Computed values

[HSE06-D3(BJ)//r2SCAN+rVV10] (100)-oriented silicon with a bare surface of tilted dimers in p(2×2) periodicity, etch step SOCl2(g) → Cl (on 1 Si) + SOCl (on 1 Si) (SOCl2 breaking its S-Cl bond), A_cell = 1.18 nm² (remark: its electronic state is in doubt; its k-points omit Γ, so the gap may be too wide): theoretical bandgap of the thin slab with surface states in the adsorbed-product configuration = 0.60 eV
[r2SCAN+rVV10] SiO2(101) surface in the α-cristobalite phase with a silanol number of 4.9 OH/nm² (single silanols), etch step (*O)2SiF2 + COF2(g) → (*O)SiF3 + *OCOF (COF2 breaking the Si-O back bond; once the site has reacted with 1 HF), A_cell = 1.63 nm²: theoretical band gap of the thin slab before the reaction step, including surface states = 6.61 eV, theoretical band gap of the thin slab at the transition state, including surface states = 6.51 eV, theoretical bandgap of the thin slab with surface states in the adsorbed-product configuration = 6.45 eV